DFT results

formula; space group; method; average volume per atom [Å³ per atom]
AlCu₃Ni₃Ru; R3m; r2SCAN; 12